Computed values

At the DFT (LDA) level, HfSSe stacked AbC CaB on a ZrS2 layer, its S side down and Se side up (S-Hf-Se) (stacking order: bottom → top, anions: uppercase, in-plane lattices: strained to match) (remark: not checked against measurements) shows an energy relative to AbC AbC stacking of 68.06 meV per unit cell, an interlayer spacing between the facing atomic planes of 3.334 Å and an electrostatic potential step (vacuum above minus below) of 10.5 mV.
At the rev-vdW-DF2 level, the band of the Si-O stretch of OH bonded to Hf and Si (2 modes per cell) at the reacting site after the step O-H* + Hf(NMe2)4 → O-Hf(NMe2)3* + HNMe2 on 4H-SiC(0001), with one OH on each top Si atom (1.0 nm² cell) (remark: an idealized termination; the product may have lower forms) shows a mean length of the stretching bonds of 1.709 Å.
At the HISS level, a V_O–F complex near the SiO2/polar GaN interface (interface 1, GaN (0001) (Ga face)/amorphous SiO2, d = 1.2 Å into the SiO2) (remark: one site in one model; not checked against measurements) shows a binding energy (positive if bound) relative to a free F atom (charge +1 before and after) of 6.61 eV, a binding energy (positive if bound) relative to a free F atom (charge 0 before and after) of 5.76 eV, a binding energy (positive if bound) relative to a free F atom (Fermi level at the VBM of GaN) of 3.54 eV and a binding energy (positive if bound) relative to a free F atom (Fermi level at mid-gap of GaN) of 5.57 eV.
According to PBEsol on r2SCAN geometries, amorphous Ni50Zr50 with one Ni atom replaced by Na (averaged over the different sites) (remark: not checked against measurements; a learned potential made the glass; only 1 site gave a value; sites were chosen for an easy hop of the host's atom) has a binding energy to a neighbouring Ni vacancy (positive if they attract) of 0.16 eV and a barrier to hop into a neighbouring Ni vacancy of 0.13 eV.
At the DFT-r2SCAN level, osmium at the gallium position in gallium nitride (charge +1, atom: Ga with 4 N at 1.93 to 1.98 Å, 3.2 Å from the defect) shows a Bader charge of Ga (ground state) of 1.61 e and a change in the Bader charge of Ga (from the perfect crystal) of 0.00 e.
According to rev-vdW-DF2, the band of the umbrella of CH3 bonded to O (3 modes per cell) at the reacting site after the step O-H* + Si(nPr)(OMe)3 → O-Si(OMe)3* + C3H8 on amorphous SiO2 with 4.1 OH per nm² (1.5 nm² cell) (remark: not checked against measurements; one small patch, and a learned potential made the glass; the product may have lower forms) has an infrared intensity (per cell, field normal to the surface) of 2.6 km/mol.
According to DD-PBE0 on HSE06 geometries, nitrogen at the oxygen position adjacent to scandium at the hafnium position in HZO in Pc (spin-1/2 center of approximate C1 symmetry in the +3 charge state, on the O site bonded to 2 Hf and 1 Zr (mean bond length 2.11 Å), polar o-phase, Hf and Zr ordered on alternate (001) planes) has a net spin on all the Hf atoms of 0.00 electrons, a net spin on all the N atoms of 0.56 electrons, a net spin on all the O atoms of 0.41 electrons, a net spin on all the Sc atoms of 0.01 electrons and a net spin on all the Zr atoms of 0.01 electrons.
According to r2SCAN+rVV10 with HSE06 band edges, carbon at the hafnium position in CdI2-type hafnium disulfide (chemical potentials referenced to the elemental phases) (remark: not checked against measurements) has a formation energy with Fermi level in mid gap of 8.60 eV and a most stable charge with Fermi level in mid gap of 0.00 e.
According to DFT-r2SCAN, an O atom (bonded to 2 In and 2 Zn at 1.97 to 2.27 Å) in amorphous In-Ga-Zn oxide (In:Ga:Zn = 1:1:4) (defect-free, quenched sample 6) (remark: such values missed their lab check; a learned potential made the glass) has a quadrupole coupling C_Q of ¹⁷O of -2.27 MHz and a field-gradient asymmetry η of 0.34.
According to r2SCAN+rVV10 on rev-vdW-DF2 geometries, an ordered monolayer of the carboxylic acid C5H10O2 (R-COOH → RCOO* + ½ H2, R = butyl) on pristine (111) facet of Pt (3.75 × 10¹⁴ molecules/cm², 1 per cell) (remark: not checked against measurements) has a reaction energy per molecule (from the uncoated surface and the gas, negative if favourable) of -0.73 eV and a work function of the uncoated surface of 5.85 eV.
At the transition-state theory on r2SCAN+rVV10 level, the etch step (*Si)3Si(OH) + HF(g) + H2O(g) → (*Si)2SiF(OH) + *SiH + H2O(g) (HF breaking the Si-Si back bond, with H2O as the proton's relay) on fully OH-capped Si(111) (1:1 ratio of OH to top-layer Si) (in-plane cell area of 1.15 nm²) (remark: this method missed its lab check on barriers; a higher saddle may lie on the way) shows a log10 of the rate constant of crossing the barrier in s⁻¹ (from the adsorbed state, 25 °C) of -18.3, a log10 of the rate constant of crossing the barrier in s⁻¹ (from the adsorbed state, 250 °C) of -4.9 and a log10 of the rate constant of crossing the barrier in s⁻¹ (from the adsorbed state, 600 °C) of 2.2.
According to LAK with a full core hole on r2SCAN geometries, an O atom (neighbours Ga at 1.84 Å (which has 4 O), Ga at 1.90 Å (4 O), In at 2.14 Å (5 O); 2.1 Å from the defect) at an O vacancy (charge +2; the missing O was bonded to 1 In, 2 Ga and 1 Zn; nearest metals In at 1.9 Å, Ga at 2.2 Å, Zn at 2.2 Å, Ga at 2.3 Å and Zn at 2.9 Å) in In-Ga-Zn oxide (amorphous, 2:1:1 metal atomic ratio) (remark: such values missed their lab check; a learned potential made the glass) has a shift of the onset of the O K-edge absorption (relative to the same atom without the defect) of -0.24 eV and a shift of the centroid of the O K-edge absorption (relative to the same atom without the defect) of -0.12 eV.
According to PBEsol ΔSCF on r2SCAN+rVV10 geometries, a surface Zn atom (bonded to 3 O, and to C of the adsorbate; 1.2 Å below the adsorbate-free surface's top heavy atom) beside intact adsorbed acetylacetone (enol) on hydroxylated (0001) slab of wurtzite ZnO (bridging OH: 5.6 nm⁻²) (adsorbed at an areal density of 0.92/nm²) (remark: the slab has an unscreened polarization field; the slab's own field lowers the top's lines by roughly 0.2 eV against the substrate's; its calibration, in a metal, may not carry over; at best metastable, as a reacted form is lower; a bond of the surface opens) has a core-level Zn 2p3/2 binding energy (from the vacuum level of the adsorbate-free surface, calibrated to one measured line) of 1024.35 eV.
At the LAK on r2SCAN geometries level, an O atom (bonded to 1 In and 3 Zn; to 2 In and 2 Zn without the defect; 1.75 Å from the defect) at interstitial H (charge -1; as a hydroxyl; nearest metals Zn at 2.4 Å, Zn at 2.4 Å, In at 2.6 Å, In at 2.7 Å and Zn at 2.7 Å) in amorphous In-Zn-O with In:Zn = 1:2 (remark: such values missed their lab check; a learned potential made the glass; it may ionize in a larger cell; metals trap two of the electrons, and in HSE06 such forms are almost never as stable as charge +1; includes a lasting rearrangement of the glass) shows a quadrupole coupling C_Q of ¹⁷O of 1.11 MHz.
According to RPBE, PH3 on the bare ruthenium (10-10) surface (coverage 1.09 per nm², reacted: split into PH (on Ru) and 2 × H (on Ru), 2 P-H bonds opened) (remark: the same calculation in r2SCAN+rVV10 missed its lab check; other products may be lower) has a reactive adsorption energy from the gas (negative if exothermic) of -2.92 eV.
According to DFT-r2SCAN, O bound to the N vacancy in niobium nitride in P-6m2 (6 Nb and 2 N around the oxygen atom) has a Bader charge of O of -1.30 e and a Bader volume of O of 9.4 Å³.
According to ωB97M-V/C-PCM//B3LYP-D4 with no outer waters, the complexation reaction [In(H2O)6]³⁺ + C6H18N4 = [In(C6H18N4)(H2O)2]³⁺ + 4 H2O in water (ligand, in any protonation state: triethylenetetramine) (remark: the same calculation in ωB97M-V/SMD missed its lab check) has a log10 of the binding constant at 25 °C of 44.1.
According to r2SCAN+rVV10, the etch step (*Ge)(*GeH)2GeH + N2O(g) → (*GeH)2GeH-O-*Ge + N2(g) (N2O inserting O into the Ge-Ge back bond) on H/Ge(110) at a coverage of one H on every top-layer Ge atom (in-plane cell area of 1.36 nm²) (remark: its k-points omit Γ, so the gap may be too wide) has a highest occupied level of the slab (before the step, relative to vacuum) of -4.97 eV, a lowest unoccupied level of the slab (before the step, relative to vacuum) of -2.84 eV and a highest occupied level of the slab (after the step, with any gaseous product gone, relative to vacuum) of -5.00 eV.
At the r2SCAN with HSE06 band edges level, rhodium at the zinc position in zinc-blende ZnS in F-43m (dopant-favourable growth limit, (Δμ_Rh, Δμ_Zn) = (-0.25, -1.07) eV with respect to the elements) (remark: the defect may not keep this charge in a larger cell; an unsure finite-size correction; not checked against measurements) shows a formation energy with Fermi level at valence band top (charge +3) of 1.15 eV.
According to DFT-HSE06, a 4H-decorated Si vacancy near the Si4O5N2/Si(001) interface (distance from interface 1 into the Si: 1.0 Å) (remark: one site in one model) has a net spin moment (charge state +2) of 0.00 μB.
According to PBEsol (partly with r2SCAN force constants) + T-matrix and Boltzmann transport, manganese at the gallium position in indium gallium zinc oxide in R3m (direction-averaged, ordered cell, neutral charge state, unpaired electrons: 4) (remark: the same calculation in r2SCAN missed its lab check; leaves out scattering by the defect's spin or reorientation; the real, disordered material conducts heat much less well) has a threshold defect concentration (lowering the lattice thermal conductivity at 300 K by 10%) of 4.2e+20 cm⁻³.
According to HSE06 ΔSCF on r2SCAN+rVV10 geometries, a surface Hf atom (bonded to 4 F and 4 O; 2.2 Å below the adsorbate-free surface's top heavy atom; one of 2 alike) beside reacted SF4 (split into F3S (with no bond to the surface) and F (on Hf)) on fluorinated m-HfO2(-111) at a coverage of 18.3 F atoms nm⁻² (adsorbed at an areal density of 0.76/nm²) (remark: its lab check passed, but had no case like this; the surface is metastable, as it has a lower form; its calibration, in a metal, may not carry over; other products may be lower; less sure for a transition metal in a compound) has a core-level Hf 4f7/2 binding energy (from the vacuum level of the adsorbate-free surface, calibrated to one measured line) of 24.90 eV.
According to PBEsol on rescaled r2SCAN geometries, one oxygen atom introduced into the amorphous Ta39Al14N47 structure (one cell, highest-energy saddle of the lowest-barrier percolating path, nearby atoms: Al 1.90 Å, Al 1.94 Å, Ta 1.99 Å, ZPE omitted) (remark: not checked against measurements; the glass itself settled at a site, which makes this unsure; a most stable site has a host atom moved to another place, and a lower one may have been missed; an unconverged hop may be higher; for H in metallic glasses such barriers are mostly above the measured ones; a learned potential made the glass) has an activation energy of diffusion of 2.32 eV.
At the RPBE-D3//r2SCAN+rVV10 level, MoO2Cl2 adsorbed on AlN(10-10), with one OH on each top Al and one H on each top N (coverage 1.08 per nm², intact) (remark: not checked against measurements; the surface is metastable, as it has a lower form) shows an adsorption energy (negative if bound) of -1.26 eV.
According to RPBE on rescaled r2SCAN geometries, B bound to the V vacancy in vanadium disilicide in P6222 (remark: not checked against measurements) has a log10 of the vacancies per host atom needed to trap half of the B (100 °C) of -6.5, a log10 of the vacancies per host atom needed to trap half of the B (400 °C) of -4.1 and a log10 of the vacancies per host atom needed to trap half of the B (800 °C) of -3.0.
According to HSE06 ΔSCF, a Zn atom (bonded to 3 O at 1.95 to 2.10 Å and 2 F at 2.07 to 2.17 Å; bonded to the added F; 1.1 Å into the amorphous InGaZn4O7 from the interface) at an O vacancy with added 2 F (charge 0; 1.3 Å into the amorphous InGaZn4O7 from the interface) in a stack of all-amorphous HfO2-on-InGaZn4O7 stack (remark: atoms' shifts narrowly missed their lab check; one small model of the interface) has a core-level Zn 2p binding-energy shift (relative to the mean line inside the amorphous InGaZn4O7 without the defect) of 0.30 eV.
According to rev-vdW-DF2, the reaction ZrCpCl3* + H* → ZrCpCl2* + HCl* on Si-terminated ZrSi2(021) (axes c < a < b) (remark: this method missed its lab check; the barrier may be too low, as DFT didn't follow the whole path) has an activation barrier from the separately adsorbed reactants of 1.90 eV.
At the binary-encounter-Bethe (BEB) theory on G0W0 levels//ωB97X-D3(BJ) level, gaseous MoF5(NCO) (name: pentafluoro(isocyanato)molybdenum) (remark: not checked against measurements) shows an electron-impact ionization rate coefficient (Maxwellian electrons, kT = 2 eV) of 5.4e-17 m³/s, an electron-impact ionization rate coefficient (Maxwellian electrons, kT = 3 eV) of 7.9e-16 m³/s, an electron-impact ionization rate coefficient (Maxwellian electrons, kT = 5 eV) of 8.3e-15 m³/s and an electron-impact ionization rate coefficient (Maxwellian electrons, kT = 10 eV) of 6.3e-14 m³/s.
At the DFT-HSE06 level, zinc at the aluminum position in Al8 As7 Sb1 in F-43m (ordered-alloy host, Wyckoff position 16e, coordinated by 3 As and 1 Sb (mean bond length 2.49 Å)) (remark: a further charge may be stable; not checked against measurements) shows a highest stable charge of 0.00 e and a lowest stable charge of -1 e.
At the PBEsol on HSE06 geometries level, carbon at the nitrogen position adjacent to magnesium at the boron position in zinc-blende boron nitride (charge -1, spin 1/2, about C3v symmetry, nucleus: N with 4 B at 1.55 to 1.58 Å, 2.6 Å from the atom with the most spin, mean of 6 alike) shows an isotropic ¹⁴N hyperfine coupling a of 0.95 MHz, an axial ¹⁴N hyperfine coupling b (A∥ = a + 2b) of 0.39 MHz and a net spin on the atom (in its Voronoi cell) of 0.004 electrons.
At the harmonic transition-state theory on optB88-vdW//rev-vdW-DF2 level, the reaction Ir(MeCp)(cod)* → Ir(cod)* + (MeCp)* on Ir(211) precovered with 7.7 NH per nm² (1.82 nm² cell, cod: 1,5-cyclooctadiene) (remark: the same calculation in rev-vdW-DF2 missed its lab check on clean surfaces' barriers; any barrier to entering the layer is left out; may be too fast, as any rise to the separated fragments isn't counted) shows a log10 of the reaction probability per collision from the gas (300 °C, if the layer doesn't block it) of -7.0.
According to RPBE//rev-vdW-DF2, CO* → C* + O* at the Si-terminated TaSi2(10-12) surface covered beforehand by 15.7 Si per square nanometre (A = 1.53 nm²) (remark: the layer has a lower arrangement that the search missed; the saddle has no imaginary mode on a rigid slab; the surface itself rearranges; the layer is metastable) has an energy of the transition state relative to the gas-phase reactant of 0.43 eV and an energy of the transition state less that on the clean surface, both relative to the gas of 0.03 eV.